Simulation summary

Ca<sub>2</sub>Ni<sub>2</sub>Ge (C2/c) by r2SCAN meta-GGA → NN Ni–Ge separation 2.40 Å, NN Ca–Ni separation 2.90 Å